| formula | symmetry | method | bulk modulus [GPa] |
|---|---|---|---|
| PbRuLaSi | P21/m, monoclinic | PBEsol | 100 |